At the HSE06 (partly with r2SCAN force constants) + T-matrix and Boltzmann transport level, Zr_Zn in wurtzite ZnO (1×10²⁰ cm⁻³ of defects in the +2 charge state, neglecting phonon-carrier scattering) (remark: the same calculation in r2SCAN missed its lab check on dopants that give free carriers; the change in the bonds probably reaches beyond the atoms calculated) shows an average defect scattering rate of 1.5 THz phonons from mass contrast alone of 0.16 ns⁻¹, an average defect scattering rate of 2 THz phonons from mass contrast alone of 0.65 ns⁻¹, an average defect scattering rate of 3 THz phonons from mass contrast alone of 9.3 ns⁻¹ and an average defect scattering rate of 4 THz phonons from mass contrast alone of 8.4 ns⁻¹.

At the r2SCAN + T-matrix and Boltzmann transport level, substitutional Mn in C (carbon) in No. 227 (1 × 10^20 defects per cm^3, each with charge +1 and 2 unpaired electrons, no phonon scattering by free carriers) (remark: this method missed its lab check on dopants that give free carriers; leaves out scattering by the defect's spin or reorientation) shows an average defect scattering rate of 4 THz phonons from mass contrast alone of 0.68 ns⁻¹, an average defect scattering rate of 6 THz phonons from mass contrast alone of 5.0 ns⁻¹, an average defect scattering rate of 8 THz phonons from mass contrast alone of 31 ns⁻¹, an average defect scattering rate of 12 THz phonons from mass contrast alone of 370 ns⁻¹, an average defect scattering rate of 16 THz phonons from mass contrast alone of 92 ns⁻¹ and an average defect scattering rate of 24 THz phonons from mass contrast alone of 74 ns⁻¹.

At the HSE06 (partly with r2SCAN force constants) + T-matrix and Boltzmann transport level, C_Si in zincblende Ge₀.₅Si₀.₅ in F4̄3m (ordered approximant, 1×10²⁶ neutral defects/m³) (remark: the same calculation in r2SCAN missed its lab check; the real, disordered material conducts heat much less well) shows an average defect scattering rate of 0.5 THz phonons from mass contrast alone of 0.00046 ns⁻¹, an average defect scattering rate of 1 THz phonons from mass contrast alone of 0.0075 ns⁻¹, an average defect scattering rate of 1.5 THz phonons from mass contrast alone of 0.041 ns⁻¹, an average defect scattering rate of 2 THz phonons from mass contrast alone of 0.16 ns⁻¹, an average defect scattering rate of 3 THz phonons from mass contrast alone of 1.8 ns⁻¹ and an average defect scattering rate of 4 THz phonons from mass contrast alone of 2.9 ns⁻¹.

According to HSE06 (partly with r2SCAN force constants) + T-matrix and Boltzmann transport, Cl_N in w-AlN (neutral, Cl relaxed off-center, defect concentration 1 × 10²⁰ cm⁻³) (remark: the same calculation in r2SCAN missed its lab check; the change in the bonds probably reaches beyond the atoms calculated) has an average defect scattering rate of 2 THz phonons from mass contrast alone of 0.076 ns⁻¹, an average defect scattering rate of 3 THz phonons from mass contrast alone of 0.42 ns⁻¹, an average defect scattering rate of 4 THz phonons from mass contrast alone of 1.5 ns⁻¹, an average defect scattering rate of 6 THz phonons from mass contrast alone of 13 ns⁻¹, an average defect scattering rate of 8 THz phonons from mass contrast alone of 28 ns⁻¹ and an average defect scattering rate of 12 THz phonons from mass contrast alone of 19 ns⁻¹.

At the HSE06 (partly with r2SCAN force constants) + T-matrix and Boltzmann transport level, Si_Al in α-Al₂O₃ (1×10²⁰ cm⁻³ of defects in the +1 charge state, neglecting phonon-carrier scattering) (remark: the same calculation in r2SCAN missed its lab check on dopants that give free carriers) shows an average defect scattering rate of 2 THz phonons from mass contrast alone of 0.00012 ns⁻¹, an average defect scattering rate of 3 THz phonons from mass contrast alone of 0.00068 ns⁻¹, an average defect scattering rate of 4 THz phonons from mass contrast alone of 0.0024 ns⁻¹, an average defect scattering rate of 6 THz phonons from mass contrast alone of 0.020 ns⁻¹, an average defect scattering rate of 8 THz phonons from mass contrast alone of 0.13 ns⁻¹ and an average defect scattering rate of 12 THz phonons from mass contrast alone of 0.19 ns⁻¹.

According to r2SCAN + T-matrix and Boltzmann transport, B_Sb in cubic AlSb in F4̄3m (1×10²⁰ cm⁻³ of defects in the -2 charge state, neglecting phonon-carrier scattering) (remark: this method missed its lab check on dopants that give free carriers) has an average defect scattering rate of 0.5 THz phonons from mass contrast alone of 0.052 ns⁻¹, an average defect scattering rate of 1 THz phonons from mass contrast alone of 0.83 ns⁻¹, an average defect scattering rate of 1.5 THz phonons from mass contrast alone of 4.8 ns⁻¹, an average defect scattering rate of 2 THz phonons from mass contrast alone of 18 ns⁻¹ and an average defect scattering rate of 3 THz phonons from mass contrast alone of 78 ns⁻¹.

According to r2SCAN + T-matrix and Boltzmann transport, I on C's site in 3C-SiC in F-43m (charge +3, no free-carrier scattering, 1e20 defects/cm³) (remark: this method missed its lab check on dopants that give free carriers) has an average defect scattering rate of 2 THz phonons from mass contrast alone of 1.5 ns⁻¹, an average defect scattering rate of 3 THz phonons from mass contrast alone of 13 ns⁻¹, an average defect scattering rate of 4 THz phonons from mass contrast alone of 110 ns⁻¹, an average defect scattering rate of 6 THz phonons from mass contrast alone of 270 ns⁻¹, an average defect scattering rate of 8 THz phonons from mass contrast alone of 79 ns⁻¹ and an average defect scattering rate of 12 THz phonons from mass contrast alone of 75 ns⁻¹.

According to HSE06 (partly with r2SCAN force constants) + T-matrix and Boltzmann transport, Sc_In in zincblende InP (charge state 0, 1×10²⁰ defects per cm³) (remark: the same calculation in r2SCAN missed its lab check) has an average defect scattering rate of 0.5 THz phonons from mass contrast alone of 0.016 ns⁻¹, an average defect scattering rate of 1 THz phonons from mass contrast alone of 0.30 ns⁻¹, an average defect scattering rate of 1.5 THz phonons from mass contrast alone of 2.1 ns⁻¹, an average defect scattering rate of 2 THz phonons from mass contrast alone of 11 ns⁻¹ and an average defect scattering rate of 3 THz phonons from mass contrast alone of 67 ns⁻¹.

At the HSE06 (partly with r2SCAN force constants) + T-matrix and Boltzmann transport level, H_O in bixbyite In₂O₃ in Ia3̄ (1×10²⁰ cm⁻³ of defects in the +1 charge state, neglecting phonon-carrier scattering) (remark: the same calculation in r2SCAN missed its lab check on dopants that give free carriers; rough, as an atom is too loosely held to be harmonic) shows an average defect scattering rate of 0.5 THz phonons from mass contrast alone of 0.00024 ns⁻¹, an average defect scattering rate of 1 THz phonons from mass contrast alone of 0.0036 ns⁻¹, an average defect scattering rate of 1.5 THz phonons from mass contrast alone of 0.017 ns⁻¹, an average defect scattering rate of 2 THz phonons from mass contrast alone of 0.050 ns⁻¹, an average defect scattering rate of 3 THz phonons from mass contrast alone of 0.18 ns⁻¹ and an average defect scattering rate of 4 THz phonons from mass contrast alone of 0.21 ns⁻¹.

According to PBEsol (partly with r2SCAN force constants) + T-matrix and Boltzmann transport, N_O in rutile GeO₂ in P4₂/mnm (charge state q = 0, spin S = 1/2, defect density 1×10²⁰ cm⁻³) (remark: the same calculation in r2SCAN missed its lab check; leaves out scattering by the defect's spin or reorientation) has an average defect scattering rate of 1.5 THz phonons from mass contrast alone of 0.00014 ns⁻¹, an average defect scattering rate of 2 THz phonons from mass contrast alone of 0.00043 ns⁻¹, an average defect scattering rate of 3 THz phonons from mass contrast alone of 0.0019 ns⁻¹, an average defect scattering rate of 4 THz phonons from mass contrast alone of 0.0053 ns⁻¹, an average defect scattering rate of 6 THz phonons from mass contrast alone of 0.083 ns⁻¹ and an average defect scattering rate of 8 THz phonons from mass contrast alone of 0.58 ns⁻¹.

According to r2SCAN + T-matrix and Boltzmann transport, I_Si in c-Si (1×10²⁰ cm⁻³ of defects in the +1 charge state, neglecting phonon-carrier scattering) (remark: this method missed its lab check on dopants that give free carriers; rough, as its electronic state depends on the k-points) has an average defect scattering rate of 1 THz phonons from mass contrast alone of 0.39 ns⁻¹, an average defect scattering rate of 1.5 THz phonons from mass contrast alone of 2.8 ns⁻¹, an average defect scattering rate of 2 THz phonons from mass contrast alone of 16 ns⁻¹, an average defect scattering rate of 3 THz phonons from mass contrast alone of 330 ns⁻¹, an average defect scattering rate of 4 THz phonons from mass contrast alone of 88 ns⁻¹ and an average defect scattering rate of 6 THz phonons from mass contrast alone of 63 ns⁻¹.

According to r2SCAN + T-matrix and Boltzmann transport, F on O's site in MgO in Fm-3m (charge +1, no free-carrier scattering, 1e20 defects/cm³) (remark: this method missed its lab check on dopants that give free carriers) has an average defect scattering rate of 2 THz phonons from mass contrast alone of 0.0013 ns⁻¹, an average defect scattering rate of 3 THz phonons from mass contrast alone of 0.0062 ns⁻¹, an average defect scattering rate of 4 THz phonons from mass contrast alone of 0.019 ns⁻¹, an average defect scattering rate of 6 THz phonons from mass contrast alone of 0.090 ns⁻¹, an average defect scattering rate of 8 THz phonons from mass contrast alone of 0.15 ns⁻¹ and an average defect scattering rate of 12 THz phonons from mass contrast alone of 12 ns⁻¹.

According to PBEsol (partly with r2SCAN force constants) + T-matrix and Boltzmann transport, B on Ga's site in beta-Ga2O3 in C2/m (tetrahedral Ga site, neutral, B relaxed off the site, 1e20 defects/cm³) (remark: the same calculation in r2SCAN missed its lab check; the longest shear waves are probably too slow) has an average defect scattering rate of 1 THz phonons from mass contrast alone of 0.061 ns⁻¹.

According to HSE06 (partly with r2SCAN force constants) + T-matrix and Boltzmann transport, Li_Ga in rhombohedral ZnInGaO₄ in R3m (ordered structure, -2 charge state, defect concentration 1×10²⁰ cm⁻³, electron-phonon scattering neglected) (remark: the same calculation in r2SCAN missed its lab check on dopants that give free carriers; the real, disordered material conducts heat much less well) has an average defect scattering rate of 0.5 THz phonons from mass contrast alone of 0.0042 ns⁻¹, an average defect scattering rate of 1 THz phonons from mass contrast alone of 0.063 ns⁻¹, an average defect scattering rate of 1.5 THz phonons from mass contrast alone of 0.30 ns⁻¹, an average defect scattering rate of 2 THz phonons from mass contrast alone of 0.84 ns⁻¹, an average defect scattering rate of 3 THz phonons from mass contrast alone of 1.2 ns⁻¹ and an average defect scattering rate of 4 THz phonons from mass contrast alone of 4.2 ns⁻¹.

At the HSE06 (partly with r2SCAN force constants) + T-matrix and Boltzmann transport level, Sb_Ga in wurtzite GaN (charge state 0, 1×10²⁰ defects per cm³) (remark: the same calculation in r2SCAN missed its lab check) shows an average defect scattering rate of 1 THz phonons from mass contrast alone of 0.026 ns⁻¹, an average defect scattering rate of 1.5 THz phonons from mass contrast alone of 0.15 ns⁻¹, an average defect scattering rate of 2 THz phonons from mass contrast alone of 0.55 ns⁻¹, an average defect scattering rate of 3 THz phonons from mass contrast alone of 5.2 ns⁻¹, an average defect scattering rate of 4 THz phonons from mass contrast alone of 43 ns⁻¹ and an average defect scattering rate of 6 THz phonons from mass contrast alone of 23 ns⁻¹.

According to HSE06 (partly with r2SCAN force constants) + T-matrix and Boltzmann transport, Cr_B in zincblende BP in F4̄3m (1 × 10^20 defects per cm^3, each with charge +1 and 2 unpaired electrons, no phonon scattering by free carriers) (remark: the same calculation in r2SCAN missed its lab check on dopants that give free carriers; leaves out scattering by the defect's spin or reorientation; from a small supercell, whose images affect the defect strongly) has an average defect scattering rate of 1.5 THz phonons from mass contrast alone of 0.063 ns⁻¹, an average defect scattering rate of 2 THz phonons from mass contrast alone of 0.22 ns⁻¹, an average defect scattering rate of 3 THz phonons from mass contrast alone of 1.4 ns⁻¹, an average defect scattering rate of 4 THz phonons from mass contrast alone of 6.6 ns⁻¹, an average defect scattering rate of 6 THz phonons from mass contrast alone of 120 ns⁻¹ and an average defect scattering rate of 8 THz phonons from mass contrast alone of 81 ns⁻¹.

At the r2SCAN + T-matrix and Boltzmann transport level, Sb_B in zincblende BAs (1×10²⁰ cm⁻³ of defects in the +2 charge state, neglecting phonon-carrier scattering) (remark: this method missed its lab check on dopants that give free carriers) shows an average defect scattering rate of 1.5 THz phonons from mass contrast alone of 0.64 ns⁻¹, an average defect scattering rate of 2 THz phonons from mass contrast alone of 2.7 ns⁻¹, an average defect scattering rate of 3 THz phonons from mass contrast alone of 39 ns⁻¹, an average defect scattering rate of 4 THz phonons from mass contrast alone of 130 ns⁻¹, an average defect scattering rate of 6 THz phonons from mass contrast alone of 36 ns⁻¹ and an average defect scattering rate of 8 THz phonons from mass contrast alone of 52 ns⁻¹.

According to HSE06 (partly with r2SCAN force constants) + T-matrix and Boltzmann transport, W on Al's site in zinc-blende AlP in F-43m (charge +1, 2 unpaired electrons, no free-carrier scattering, 1e20 defects/cm³) (remark: the same calculation in r2SCAN missed its lab check on dopants that give free carriers; leaves out scattering by the defect's spin or reorientation) has an average defect scattering rate of 1 THz phonons from mass contrast alone of 1.7 ns⁻¹, an average defect scattering rate of 1.5 THz phonons from mass contrast alone of 18 ns⁻¹, an average defect scattering rate of 2 THz phonons from mass contrast alone of 280 ns⁻¹, an average defect scattering rate of 3 THz phonons from mass contrast alone of 100 ns⁻¹, an average defect scattering rate of 4 THz phonons from mass contrast alone of 65 ns⁻¹ and an average defect scattering rate of 6 THz phonons from mass contrast alone of 65 ns⁻¹.

At the PBEsol (partly with r2SCAN force constants) + T-matrix and Boltzmann transport level, Bi_Ga in zincblende GaAs (charge state 0, 1×10²⁰ defects per cm³) (remark: the same calculation in r2SCAN missed its lab check; from a small supercell, whose images affect the defect strongly) shows an average defect scattering rate of 0.5 THz phonons from mass contrast alone of 0.062 ns⁻¹, an average defect scattering rate of 1 THz phonons from mass contrast alone of 2.1 ns⁻¹, an average defect scattering rate of 1.5 THz phonons from mass contrast alone of 72 ns⁻¹, an average defect scattering rate of 2 THz phonons from mass contrast alone of 39 ns⁻¹, an average defect scattering rate of 3 THz phonons from mass contrast alone of 24 ns⁻¹ and an average defect scattering rate of 4 THz phonons from mass contrast alone of 16 ns⁻¹.

According to PBEsol (partly with r2SCAN force constants) + T-matrix and Boltzmann transport, Zn_Be in wurtzite BeO in P6₃mc (1×10²⁰ cm⁻³ of defects in the -2 charge state, neglecting phonon-carrier scattering) (remark: the same calculation in r2SCAN missed its lab check on dopants that give free carriers) has an average defect scattering rate of 3 THz phonons from mass contrast alone of 3.5 ns⁻¹, an average defect scattering rate of 4 THz phonons from mass contrast alone of 20 ns⁻¹, an average defect scattering rate of 6 THz phonons from mass contrast alone of 340 ns⁻¹, an average defect scattering rate of 8 THz phonons from mass contrast alone of 100 ns⁻¹, an average defect scattering rate of 12 THz phonons from mass contrast alone of 57 ns⁻¹ and an average defect scattering rate of 16 THz phonons from mass contrast alone of 75 ns⁻¹.

According to HSE06 (partly with r2SCAN force constants) + T-matrix and Boltzmann transport, Mo_Sn in tetragonal rutile SnO₂ (1×10²⁰ cm⁻³ of defects in the +2 charge state, neglecting phonon-carrier scattering) (remark: the same calculation in r2SCAN missed its lab check on dopants that give free carriers; the change in the bonds probably reaches beyond the atoms calculated) has an average defect scattering rate of 1.5 THz phonons from mass contrast alone of 0.030 ns⁻¹, an average defect scattering rate of 2 THz phonons from mass contrast alone of 0.11 ns⁻¹, an average defect scattering rate of 3 THz phonons from mass contrast alone of 0.86 ns⁻¹, an average defect scattering rate of 4 THz phonons from mass contrast alone of 5.6 ns⁻¹, an average defect scattering rate of 6 THz phonons from mass contrast alone of 7.5 ns⁻¹ and an average defect scattering rate of 8 THz phonons from mass contrast alone of 4.2 ns⁻¹.

According to HSE06 (partly with r2SCAN force constants) + T-matrix and Boltzmann transport, Fe_Hf in baddeleyite-type HfO₂ (1 × 10^20 defects per cm^3, each with charge -1 and 5 unpaired electrons, no phonon scattering by free carriers) (remark: the same calculation in r2SCAN missed its lab check on dopants that give free carriers; leaves out scattering by the defect's spin or reorientation; the host's anharmonic force constants fit less well than usual) has an average defect scattering rate of 1.5 THz phonons from mass contrast alone of 0.49 ns⁻¹, an average defect scattering rate of 2 THz phonons from mass contrast alone of 1.6 ns⁻¹, an average defect scattering rate of 3 THz phonons from mass contrast alone of 9.8 ns⁻¹, an average defect scattering rate of 4 THz phonons from mass contrast alone of 33 ns⁻¹, an average defect scattering rate of 6 THz phonons from mass contrast alone of 47 ns⁻¹ and an average defect scattering rate of 8 THz phonons from mass contrast alone of 31 ns⁻¹.

According to r2SCAN + T-matrix and Boltzmann transport, Ti_Si in beta-Si₃N₄ (charge state 0, 1×10²⁰ defects per cm³) (remark: this method missed its lab check; this method makes the pure crystal's conductivity far too high) has an average defect scattering rate of 2 THz phonons from mass contrast alone of 0.068 ns⁻¹, an average defect scattering rate of 3 THz phonons from mass contrast alone of 0.50 ns⁻¹, an average defect scattering rate of 4 THz phonons from mass contrast alone of 1.4 ns⁻¹, an average defect scattering rate of 6 THz phonons from mass contrast alone of 12 ns⁻¹, an average defect scattering rate of 8 THz phonons from mass contrast alone of 28 ns⁻¹ and an average defect scattering rate of 12 THz phonons from mass contrast alone of 23 ns⁻¹.

According to r2SCAN + T-matrix and Boltzmann transport, F_As in zincblende AlAs in F4̄3m (charge state +2, off-center F, free-carrier scattering neglected, defect concentration 1×10²⁰ cm⁻³) (remark: this method missed its lab check on dopants that give free carriers) has an average defect scattering rate of 0.5 THz phonons from mass contrast alone of 0.0085 ns⁻¹, an average defect scattering rate of 1 THz phonons from mass contrast alone of 0.14 ns⁻¹, an average defect scattering rate of 1.5 THz phonons from mass contrast alone of 0.73 ns⁻¹, an average defect scattering rate of 2 THz phonons from mass contrast alone of 2.5 ns⁻¹, an average defect scattering rate of 3 THz phonons from mass contrast alone of 18 ns⁻¹ and an average defect scattering rate of 4 THz phonons from mass contrast alone of 55 ns⁻¹.